[r2SCAN] iridium: DOS within ~0.4 eV of E_F = 0.923 states/eV per atom